Simulation summary

gaseous CH2NH2, name: aminomethyl radical; B2GP-PLYP-D3(BJ)//ωB97X-D3(BJ); adiabatic ionization potential 6.25 eV
gaseous CF3CHFCHF2, name: 1,1,1,2,3,3-hexafluoropropane; r2SCAN-D4//ωB97X-D3(BJ); adiabatic ionization potential 11.35 eV